Simulation summary

Bi$_8$Ge$_6$O$_{23}$ (P1, #1); r²SCAN+rVV10; mean atomic volume 15 Å³ per atom
Sc2Hf8Sn2N9 (R-3m); DFT (r2SCAN); computed electronic band gap 0.0 eV
double perovskite YNMO(010) surface, on: anion; r²SCAN+U; E$_{ads}$(H) on an anion -1.86 eV
IrPt$_4$Cu$_9$Ga$_2$ (I4/mmm, #139); r²SCAN+rVV10; mean atomic volume 13 Å³ per atom